Computed values

MACE-MPA-0+D3(BJ) (machine-learned potential) run on monoclinic MgCdZn2Se4 (space group Pm) finished: average volume per atom = 25 Å³/atom